{"compound": "Ru4SnSi3 (ruthenium tin silicide)", "space_group": "R3, #146", "method": "MACE-MPA-0 (machine-learned potential)", "remark": "without LO-TO splitting", "highest zone-center phonon [cm⁻¹]": 391}
{"compound": "hexagonal close-packed Lu", "method": "PBEsol", "remark": "without LO-TO splitting", "highest zone-center phonon [cm⁻¹]": 127}